DFT results

calcium iridium silicide CaIr2Si2 (I4/mmm) | linear response in r2SCAN | electron-phonon coupling constant 0.21
Ti5ON4 (R-3m) | linear response in r2SCAN | electron-phonon coupling constant 1.34
ScB (R-3m) | linear response in PBEsol | electron-phonon coupling constant 0.28
intermetallic Lu2RuTl (P4/mmm) | linear response in PBEsol | electron-phonon coupling constant 0.28
barium silver hydride BaAgH3 (Pm-3m) | linear response in PBEsol | electron-phonon coupling constant 0.53
yttrium scandium sulfide YScS2 (R-3m) | linear response in PBEsol | electron-phonon coupling constant 0.65
C15 HfW2 (Fd-3m) | linear response in PBEsol | electron-phonon coupling constant 0.21
platinum germanide Pt2Ge (I4/mmm) | linear response in PBEsol | electron-phonon coupling constant 0.27
Cu2TlGa5 (P4/nmm) | linear response in r2SCAN | electron-phonon coupling constant 0.73
LiPd2H2 (I4/mmm) | linear response in PBEsol | electron-phonon coupling constant 0.35
intermetallic RaSr2Ca (P4/mmm) | linear response in PBEsol | electron-phonon coupling constant 0.19
intermetallic Pt2CdBi (P-6m2) | linear response in PBEsol | electron-phonon coupling constant 0.35